DFT results

Task: estimate the DFT (r2SCAN) result for palladium monosilicide (PdSi) (space group Pnma) (structure type MnP, b < a < c, shear plane (010), shear direction [100], all other σ_ij = 0).
Answer: strain normal to the plane (at 1.4% shear strain) 0.0 %, strain normal to the plane (at 3.5% shear strain) 0.2 %, strain normal to the plane (at 7% shear strain) 0.9 %, strain normal to the plane (at 10.5% shear strain) 1.7 %, strain normal to the plane (at 14% shear strain) 2.7 % and strain normal to the plane (at 17.5% shear strain) 3.6 %

Task: estimate the DFT (r2SCAN) result for carborundum (SiC) (space group F-43m) (biaxial tension, ε_xx = ε_yy, σ_zz = 0, z ⊥ (111)).
Answer: strain normal to the plane (at 12% biaxial strain) -1.7 %, strain normal to the plane (at 14% biaxial strain) -1.9 %, strain normal to the plane (at 16% biaxial strain) -2.1 %, strain normal to the plane (at 18% biaxial strain) -2.2 %, strain normal to the plane (at 20% biaxial strain) -2.4 % and strain normal to the plane (at 22% biaxial strain) -2.6 %

Q: What does DFT (r2SCAN) give for niobium trialuminide (NbAl3) (space group I4/mmm) (D0₂₂, ideal shear in the (001)[110] system, relaxed (other stresses zero))?
A: The strain normal to the plane (at 1.4% shear strain) is 0.0 %, the strain normal to the plane (at 3.5% shear strain) is 0.1 %, the strain normal to the plane (at 7% shear strain) is 0.4 %, the strain normal to the plane (at 10.5% shear strain) is 0.9 %, the strain normal to the plane (at 14% shear strain) is 1.6 % and the strain normal to the plane (at 17.5% shear strain) is 2.4 %.

Task: estimate the DFT (r2SCAN) result for aluminium antimonide (AlSb) (space group F-43m) (fully relaxed (111)[-1-12] shear deformation).
Answer: strain normal to the plane (at 21% shear strain) 1.5 %, strain normal to the plane (at 24.5% shear strain) 2.0 %, strain normal to the plane (at 28% shear strain) 2.5 % and strain normal to the plane (at 31.5% shear strain) 2.6 %

Task: estimate the DFT (r2SCAN) result for niobium disilicide (NbSi2) (space group P6222) (C40 phase, pure shear stress on the (0001) plane in the [01-10] direction).
Answer: strain normal to the plane (at 19.7% shear strain) 1.9 %, strain normal to the plane (at 20.4% shear strain) 2.0 %, strain normal to the plane (at 21% shear strain) 2.1 %, strain normal to the plane (at 21.4% shear strain) 2.0 %, strain normal to the plane (at 21.9% shear strain) 2.0 % and strain normal to the plane (at 22.8% shear strain) 1.9 %

Q: What does DFT (r2SCAN) give for gallium(III) antimonide (GaSb) (space group F-43m) ((111)[11-2] shear at a constant hydrostatic pressure of 4 GPa, other stress components relaxed, stress and strain relative to the hydrostatic state)?
A: The strain normal to the plane (at 1.4% shear strain) is 0.0 %, the strain normal to the plane (at 3.5% shear strain) is 0.0 %, the strain normal to the plane (at 7% shear strain) is 0.1 %, the strain normal to the plane (at 10.5% shear strain) is 0.1 %, the strain normal to the plane (at 14% shear strain) is 0.1 % and the strain normal to the plane (at 17.5% shear strain) is 0.1 %.

Q: What does DFT (r2SCAN) give for zirconium(IV) oxide (ZrO2) (space group Pca21) (polar orthorhombic, shortest axis b and longest a, shear system (001)[010], other five stress components relaxed)?
A: The strain normal to the plane (at 9.6% shear strain) is 0.3 %.

Task: estimate the DFT (r2SCAN) result for copper (Cu) (space group Fm-3m) (fully relaxed (111)[1-10] shear deformation).
Answer: strain normal to the plane (at 1.4% shear strain) 0.0 %, strain normal to the plane (at 3.5% shear strain) 0.1 %, strain normal to the plane (at 7% shear strain) 0.2 %, strain normal to the plane (at 10.5% shear strain) 0.3 %, strain normal to the plane (at 12.2% shear strain) 0.3 % and strain normal to the plane (at 14% shear strain) 0.3 %

Task: estimate the DFT (r2SCAN) result for niobium(III) nitride (NbN) (space group Fm-3m) (biaxial tension, ε_xx = ε_yy, σ_zz = 0, z ⊥ (100)) (remark: in r2SCAN the structure is unstable, or nearly so, even before it's strained).
Answer: strain normal to the plane (at 12% biaxial strain) -4.7 %, strain normal to the plane (at 14% biaxial strain) -5.3 %, strain normal to the plane (at 16% biaxial strain) -5.9 % and strain normal to the plane (at 18% biaxial strain) -6.5 %

Q: What does DFT (r2SCAN) give for titanium diboride (TiB2) (space group P6/mmm) (AlB2 structure, sheared on the (0001) plane in the [2-1-10] direction, all other stresses zero)?
A: The strain normal to the plane (at 1.4% shear strain) is 0.0 %, the strain normal to the plane (at 3.5% shear strain) is 0.1 %, the strain normal to the plane (at 7% shear strain) is 0.6 %, the strain normal to the plane (at 10.5% shear strain) is 1.3 %, the strain normal to the plane (at 14% shear strain) is 2.4 % and the strain normal to the plane (at 17.5% shear strain) is 3.6 %.

Q: What does DFT (r2SCAN) give for cadmium(II) telluride (CdTe) (space group F-43m) (fully relaxed (111)[-1-12] shear deformation)?
A: The strain normal to the plane (at 1.4% shear strain) is 0.0 %, the strain normal to the plane (at 3.5% shear strain) is 0.0 %, the strain normal to the plane (at 7% shear strain) is 0.0 %, the strain normal to the plane (at 10.5% shear strain) is 0.1 %, the strain normal to the plane (at 14% shear strain) is 0.3 % and the strain normal to the plane (at 17.5% shear strain) is 0.5 %.

Task: estimate the DFT-PBEsol result for cobalt metal (Co) (space group P63/mmc) (fully relaxed (10-10)[-12-10] shear deformation).
Answer: strain normal to the plane (at 17.5% shear strain) 4.9 %

Q: What does DFT (r2SCAN) give for an ordered alloy with Be substituting for 1 of 16 Ge atoms in germanium (Ge) (space group Fd-3m) (charge-neutral Ge15Be cell with F-43m symmetry, sheared on the (111) plane in the [11-2] direction, remaining stresses relaxed to zero)?
A: The strain normal to the plane (at 1.4% shear strain) is 0.0 %, the strain normal to the plane (at 3.5% shear strain) is 0.0 %, the strain normal to the plane (at 7% shear strain) is -0.1 %, the strain normal to the plane (at 10.5% shear strain) is -0.3 %, the strain normal to the plane (at 14% shear strain) is -0.4 % and the strain normal to the plane (at 17.5% shear strain) is -0.4 %.

Task: estimate the DFT (r2SCAN) result for rhodium monosilicide (RhSi) (space group P213) (B20 structure, shear strain on (001) in the [010] direction, with all other stresses relaxed).
Answer: strain normal to the plane (at 1.4% shear strain) 0.0 %, strain normal to the plane (at 3.5% shear strain) 0.1 %, strain normal to the plane (at 7% shear strain) 0.5 %, strain normal to the plane (at 10.5% shear strain) 1.1 %, strain normal to the plane (at 12.2% shear strain) 1.5 % and strain normal to the plane (at 14% shear strain) 2.0 %

Task: estimate the DFT (r2SCAN) result for Ga2O3 (space group R-3c) (corundum-type structure, in shear on (0001) along [1-100], other stresses relaxed).
Answer: strain normal to the plane (at 1.4% shear strain) 0.0 %, strain normal to the plane (at 3.5% shear strain) 0.1 %, strain normal to the plane (at 7% shear strain) 0.3 %, strain normal to the plane (at 10.5% shear strain) 0.6 %, strain normal to the plane (at 14% shear strain) 1.1 % and strain normal to the plane (at 14.9% shear strain) 1.3 %

Task: estimate the r2SCAN+rVV10 result for ZrS2 (space group P-3m1) (1T polytype, in shear on (0001) along [2-1-10], other stresses relaxed) (remark: the indices depend on the axes' setting, which may be turned 180° about c from the usual one).
Answer: strain normal to the plane (at 1.4% shear strain) 0.0 %, strain normal to the plane (at 3.5% shear strain) 0.2 %, strain normal to the plane (at 5.2% shear strain) 0.5 %, strain normal to the plane (at 6.1% shear strain) 0.7 %, strain normal to the plane (at 7% shear strain) 0.9 % and strain normal to the plane (at 8.7% shear strain) 1.3 %

Task: estimate the DFT (r2SCAN) result for zirconium(III) nitride (ZrN) (space group Fm-3m) (biaxial tension, ε_xx = ε_yy, σ_zz = 0, z ⊥ (111)) (remark: past the first instability in r2SCAN).
Answer: strain normal to the plane (at 12% biaxial strain) -8.1 %, strain normal to the plane (at 14% biaxial strain) -9.5 %, strain normal to the plane (at 16% biaxial strain) -11.4 %, strain normal to the plane (at 17.2% biaxial strain) -13.0 %, strain normal to the plane (at 18% biaxial strain) -14.0 % and strain normal to the plane (at 19% biaxial strain) -16.4 %

Q: What does DFT (r2SCAN) give for titanium monoaluminide (TiAl) (space group P4/mmm) (L10 phase, relaxed shear along [1-10] on the (111) plane) (remark: run without spin, though a magnetic state lies lower at the highest stress)?
A: The strain normal to the plane (at 21% shear strain) is 0.9 %, the strain normal to the plane (at 22.8% shear strain) is 1.0 % and the strain normal to the plane (at 24.5% shear strain) is 0.9 %.

Task: estimate the DFT (r2SCAN) result for platinum (Pt) (space group Fm-3m) (fully relaxed (110)[1-10] shear deformation) (remark: a lower, probably false magnetic state was set aside; past the first instability in r2SCAN).
Answer: strain normal to the plane (at 21% shear strain) -3.6 %, strain normal to the plane (at 22.8% shear strain) -4.1 % and strain normal to the plane (at 24.5% shear strain) -4.6 %

Task: estimate the DFT (r2SCAN) result for trisilicon tetranitride (Si3N4) (space group P31c) (α-Si3N4-type, shear system (0001)[11-20], remaining stresses relaxed to zero) (remark: the indices depend on the axes' setting, which may be turned 180° about c from the usual one).
Answer: strain normal to the plane (at 38.5% shear strain) 2.2 %